Simulation summary

Within r2SCAN meta-GGA, the Hf5NbIn2 (100) surface (I4/mmm, #139) (film thickness 10.8 Å) is found to have a mean NN distance of 3.012 Å, a slab thickness between the outermost nuclei of 9.022 Å and a minimum interatomic distance of 2.907 Å.
The (11-20) surface of Sn2AsTe (R3m) (6.1 Å film) was studied in r2SCAN meta-GGA, where its mean NN distance equals 2.772 Å, its slab thickness between the outermost nuclei equals 4.236 Å and its minimum interatomic distance equals 2.696 Å.
the YAuCuIn (110) surface (F-43m, #216) (film thickness 9.5 Å) was studied in r2SCAN meta-GGA, where its mean NN distance equals 2.802 Å, its slab thickness between the outermost nuclei equals 8.351 Å and its minimum interatomic distance equals 2.727 Å.
A sheet of MgTe (R-3m) (1 layer) was studied in HSE06+D3, where its mean NN distance equals 2.780 Å, its out-of-plane distance between the outermost atoms equals 3.678 Å and its unit-cell parameter a equals 4.614 Å.
the MnFe3Ni (11-20) surface (R3m, #160) (film thickness 7.3 Å) was studied in DFT (PBEsol) (remark: doubtful), where its mean NN distance equals 2.371 Å, its slab thickness between the outermost nuclei equals 6.262 Å and its minimum interatomic distance equals 2.330 Å.
Within r2SCAN meta-GGA, the (101) surface of TiRu5Si4 (P4/mmm) (8.6 Å film) is found to have a mean NN distance of 2.421 Å, a slab thickness between the outermost nuclei of 7.818 Å and a minimum interatomic distance of 2.346 Å.
Within DFT (PBEsol), the PrPdGa (010) surface (Pnma, #62) (film thickness 4.5 Å) is found to have a mean NN distance of 2.623 Å, a slab thickness between the outermost nuclei of 2.286 Å and a minimum interatomic distance of 2.501 Å.
the MgYAu4Zn2 (11-20) surface (R-3m, #166) (film thickness 6.7 Å) was studied in r2SCAN meta-GGA, where its mean NN distance equals 2.707 Å, its slab thickness between the outermost nuclei equals 5.000 Å and its minimum interatomic distance equals 2.649 Å.
A (001) film of ZrMnGe (about 14 Å thick (on the ordered crystal's own axes), with Ti for the outermost Zr) was studied in DFT (PBEsol), where its mean NN distance equals 2.498 Å, its out-of-plane distance between the outermost atoms equals 9.824 Å and its distance from a substituted site to the nearest host atom in the film equals 2.479 Å.
the YNiIn2 (001) surface (Cmcm, #63) (film thickness 7.3 Å) was studied in r2SCAN meta-GGA, where its mean NN distance equals 2.683 Å, its slab thickness between the outermost nuclei equals 6.479 Å and its minimum interatomic distance equals 2.608 Å.
Within r2SCAN meta-GGA, the CoTiRhSe4 (010) surface (Cm, #8) (film thickness 5.2 Å) is found to have a mean NN distance of 2.402 Å, a slab thickness between the outermost nuclei of 4.353 Å and a minimum interatomic distance of 2.337 Å.
Within DFT (PBEsol), the RbTmO2 (11-20) surface (R-3m, #166) (film thickness 3.4 Å) is found to have a mean NN distance of 2.256 Å, a slab thickness between the outermost nuclei of 2.257 Å and a minimum interatomic distance of 2.075 Å.
the V2AgO6 (100) surface (P-1, #2) (film thickness 3.5 Å) was studied in DFT (PBEsol), where its mean NN distance equals 1.735 Å, its slab thickness between the outermost nuclei equals 2.315 Å and its minimum interatomic distance equals 1.663 Å.
the CeAgSi2 (001) surface (Cmcm, #63) (film thickness 4.1 Å) was studied in DFT (PBEsol), where its mean NN distance equals 2.542 Å, its slab thickness between the outermost nuclei equals 2.159 Å and its minimum interatomic distance equals 2.365 Å.
the TiNbCAs (11-20) surface (P-6m2, #187) (film thickness 8.1 Å) was studied in DFT (PBEsol), where its mean NN distance equals 2.212 Å, its slab thickness between the outermost nuclei equals 7.077 Å and its minimum interatomic distance equals 2.071 Å.
A thin (110)-oriented layer of Zr2MnRh (~11 Å thick, outermost Mn replaced by Fe) was studied in DFT (PBEsol), where its mean NN distance equals 2.664 Å, its out-of-plane distance between the outermost atoms equals 9.097 Å and its distance from a substituted site to the nearest host atom in the film equals 2.504 Å.
Within DFT (PBEsol), the CsLiHgF6 (11-20) surface (P312, #149) (film thickness 5.5 Å) is found to have a mean NN distance of 2.008 Å, a slab thickness between the outermost nuclei of 5.368 Å and a minimum interatomic distance of 1.770 Å.
Within r2SCAN meta-GGA, the (100) surface of Fe5O8 (C2/m) (4.8 Å film) is found to have a mean NN distance of 1.828 Å, a slab thickness between the outermost nuclei of 2.638 Å and a minimum interatomic distance of 1.805 Å.
The (001) surface of Co8Au (I4/mmm) (5.3 Å film) was studied in DFT (PBEsol), where its mean NN distance equals 2.366 Å, its slab thickness between the outermost nuclei equals 3.943 Å and its minimum interatomic distance equals 2.327 Å.
Within r2SCAN meta-GGA, the monoclinic aluminum niobate (001) surface (film thickness 18.5 Å) is found to have a mean NN distance of 1.858 Å, a slab thickness between the outermost nuclei of 16.96 Å and a minimum interatomic distance of 1.788 Å.
The (010) surface of Rb2P2MnS6 (P21/c) (18.3 Å film) was studied in HSE06 hybrid DFT, where its mean NN distance equals 2.322 Å, its slab thickness between the outermost nuclei equals 16.68 Å and its minimum interatomic distance equals 2.010 Å.
Within DFT (PBEsol), the Ru3Co2 (10-10) surface (P-3m1, #164) (film thickness 6.8 Å) is found to have a mean NN distance of 2.475 Å, a slab thickness between the outermost nuclei of 5.268 Å and a minimum interatomic distance of 2.375 Å.
Within DFT (PBEsol), the CoCuSn2 (11-20) surface (P-6m2, #187) (film thickness 6.0 Å) is found to have a mean NN distance of 2.502 Å, a slab thickness between the outermost nuclei of 3.985 Å and a minimum interatomic distance of 2.340 Å.
A 2D sheet of PVS4 (C2/m, #12) (1-layer slab) was studied in rVV10, where its mean NN distance equals 2.137 Å, its out-of-plane distance between the outermost atoms equals 3.779 Å, its unit-cell parameter a equals 6.824 Å and its lattice parameter b equals 11.33 Å.